Simulation summary

Within revPBE+D3(BJ), the (11-20) surface of gray antimony (Sb) (4.4-Å-thick slab) (remark: doubtful: the k-mesh, or the interpolation on it, may be too coarse) is found to have a work function Φ of 4.05 eV. Experimentally, Sb (A7, R-3m) has a work function of 4.56 eV (photoelectric).
The (100) surface of Co<sub>2</sub>GeSi (#4) (4.5-Å-thick slab) was studied in DFT (PBEsol), where its work function Φ equals 4.63 eV.
The (010) surface of Nb2AsP (Imm2) (5.1 Å film) was studied in DFT (PBEsol), where its work function Φ equals 4.45 eV.
Within DFT (PBE), the (110) surface of MoNi4 (I4/m) (12.2 Å film) is found to have a work function Φ of 4.54 eV.
Within PW91, the (11-20) surface of TaPbSe<sub>2</sub> (#187) (5.1-Å-thick slab) is found to have a work function Φ of 4.46 eV.
The (100) surface of NbWO<sub>4</sub> (#65) (3.5-Å-thick slab) was studied in DFT (PBE), where its work function Φ equals 5.96 eV.
Within DFT (PBEsol), Ce1 Co2 Si2(100) surface (I4/mmm, #139) (slab thickness = 3.9 Å) is found to have a work function Φ of 3.99 eV.
Within DFT (PBE), a film, in (11-20) orientation, of MgBi (ca. 9 Å thick, outermost magnesium exchanged for lead) (remark: doubtful) is found to have a work function Φ of 3.61 eV.